First-principles data

## 4H-SiC, pair made of a Si vacancy and a vanadium dopant on a Si site, first defect on the hexagonal (h) and second on the cubic (k) Si site, net magnetic moment 1 μB when the charge is 0 and 2 μB when it is -1
HSE06 results
remark: the same atoms are lower as another defect; the spin is unsure; may be a broken-symmetry spin state; such values missed their lab check
free-to-bound emission linewidth at 0 K (electron capture in charge state 0): 0.33 eV
emission FWHM at 0 K for hole capture in charge state -1: 0.33 eV

## monoclinic HfO2 (space group P21/c), vacancy–W defect pair (VO–WHf), O site of CN 3 (mean O–Hf 2.08 Å), net spin 2 μB at charge +2, 1 μB at charge +1, metastable at charges +2 and +1
r2SCAN results
remark: the host also self-traps holes; such values missed their lab check
emission FWHM at 0 K for hole capture in charge state +1: 0.46 eV

## monoclinic Ga2O3, Ca dopant on a Ga site (CaGa), Ga site type: 6 × O at mean 2.00 Å, spin polarization 1 μB at q = 0 and 0 μB at q = -1
HISS results
remark: such values missed their lab check
free-to-bound emission linewidth at 0 K (electron capture in charge state 0): 0.59 eV

## wurtzite GaN (space group P63mc), Mg on Ga's site next to a vacancy of Ga, net spin 3 μB at charge -1 and 2 μB at charge -2
HSE06 results
remark: the spin is unsure; the pair isn't bound at some charges; such values missed their lab check
free-to-bound emission linewidth at 0 K (electron capture in charge state -1): 0.36 eV
emission FWHM at 0 K for hole capture in charge state -2: 0.33 eV

## alpha-Al2O3 (space group R-3c), Ga on Al's site next to interstitial H, net spin 1 μB at charge -2 and 0 μB at charge -3, in a metastable form at charge -2
HSE06 results
remark: it has rearranged away from the named sites; the pair isn't bound at some charges; such values missed their lab check
emission FWHM at 0 K for hole capture in charge state -3: 0.80 eV

## zinc-blende GaP (space group F-43m), Mo dopant on a Ga site (MoGa), overall spin moment 1 μB when the defect charge is 0, 0 μB when it is -1
HSE06 results
remark: such values missed their lab check
free-to-bound emission linewidth at 0 K (electron capture in charge state 0): 0.12 eV
emission FWHM at 0 K for hole capture in charge state -1: 0.12 eV

## diamond (C), H–Si defect pair (H_i–Si_C), total magnetic moment 1 μB for q = 0 and 0 μB for q = -1, metastable configuration at q = 0
HSE06 results
remark: the pair isn't bound at some charges; such values missed their lab check
free-to-bound emission linewidth at 0 K (electron capture in charge state 0): 0.39 eV
emission FWHM at 0 K for hole capture in charge state -1: 0.42 eV

## beta-Si3N4, vacancy–C defect pair (VN–CSi), N sublattice position coordinated by 3 Si atoms, mean separation 1.74 Å, total spin magnetization 1 μB (charge state 0), 0 μB (charge state -1), metastable state of the 0 defect
HSE06 results
remark: such values missed their lab check
free-to-bound emission linewidth at 0 K (electron capture in charge state 0): 0.61 eV
emission FWHM at 0 K for hole capture in charge state -1: 0.73 eV

## MgO (space group Fm-3m), Pt dopant on a Mg site (PtMg), overall spin moment 2 μB when the defect charge is 0, 1 μB when it is -1
DD-r2SCAN results
remark: such values missed their lab check
free-to-bound emission linewidth at 0 K (electron capture in charge state 0): 0.70 eV
emission FWHM at 0 K for hole capture in charge state -1: 0.71 eV

## hafnon (HfSiO4), Sn dopant on a Hf site (SnHf), overall spin moment 1 μB when the defect charge is -1, 0 μB when it is -2
DD-r2SCAN results
remark: one charge is never the lowest (negative U); such values missed their lab check
free-to-bound emission linewidth at 0 K (electron capture in charge state -1): 0.65 eV
emission FWHM at 0 K for hole capture in charge state -2: 0.63 eV

## C-type Y2O3, Ni dopant on an Y site (NiY), Y sublattice position coordinated by 6 O atoms, mean separation 2.28 Å, total spin magnetization 2 μB (charge state -1), 1 μB (charge state -2), metastable state of the -2 defect
r2SCAN results
remark: one vibration describes it poorly; the host also self-traps holes; such values missed their lab check
emission FWHM at 0 K for hole capture in charge state -2: 0.45 eV

## monoclinic ZrO2 (space group P21/c), N interstitial defect (N_i), overall spin moment 1 μB when the defect charge is -2, 0 μB when it is -3
HISS results
remark: one charge is never the lowest (negative U); such values missed their lab check
free-to-bound emission linewidth at 0 K (electron capture in charge state -2): 0.49 eV